DFT results

O2V(R) by PBEsol+SOC → average DOS within approximately ±0.2 eV of the Fermi level 0.514 states/eV per atom, largest local magnetic moment (spin contribution) 1.031 μB, largest absolute orbital contribution to an atom's magnetic moment 0.023 μB
hexagonal Fe2Si (P-62m) by r2SCAN → average DOS within approximately ±0.2 eV of the Fermi level 0.433 states/eV per atom, DOS spin polarization near EF -59.92 %, largest local magnetic moment (spin contribution) 2.574 μB
hexagonal GaNiZn2 (P63/mmc) by revTPSS → average DOS within approximately ±0.2 eV of the Fermi level 0.259 states/eV per atom
CoRuNiSi6 (P3m1) by HSE12s → average DOS within approximately ±0.2 eV of the Fermi level 0.260 states/eV per atom